Computed values

Task: estimate the DFT-PBEsol result for an isolated W adatom on Pt(111) under 1.5% biaxial tensile strain.
Answer: distance to the nearest Pt atom (at the easiest hop's saddle) 2.30 Å, height above the clean surface's outermost atom (at the easiest hop's saddle) 1.50 Å, Bader charge (at the easiest hop's saddle) 1.04 e and magnitude of its Hirshfeld spin moment (at the easiest hop's saddle) 0.00 μB